First-principles data

With r2SCAN+rVV10, we obtain for C8H8O3S [P21/c] a ⟨V_Bader⟩(C) of 10.2 Å^3, a ⟨V_Bader⟩(H) of 5.9 Å^3, a ⟨V_Bader⟩(O) of 18.0 Å^3 and a ⟨V_Bader⟩(S) of 6.9 Å^3.